Calculated properties

An O atom (of a hydroxyl; neighbours Zn at 1.87 Å (which has 4 O), Zn at 1.93 Å (4 O); H at 0.989 Å; 0.99 Å from the defect) at interstitial H (charge +1; as a hydroxyl; nearest metals Zn at 2.4 Å, Zn at 2.5 Å, Zn at 2.7 Å, In at 3.1 Å and Ga at 3.4 Å) in low-density a-InGaZnO4 (ρ = 5.53 g/cm³) (1 eV smearing, energy calibration from the experimental ZnO peak position) was studied in r2SCAN with half a core hole (remark: such values missed their lab check; a learned potential made the glass; includes a lasting rearrangement of the glass), where its onset of the O K-edge absorption (where the cross-section reaches 0.25 Mb) equals 533.17 eV, its centroid of the O K-edge absorption (over 528 to 548 eV) equals 540.56 eV, its peak energy of the O K-edge absorption (1st of 2 peaks) equals 535.9 eV and its peak energy of the O K-edge absorption (2nd of 2 peaks) equals 540.9 eV.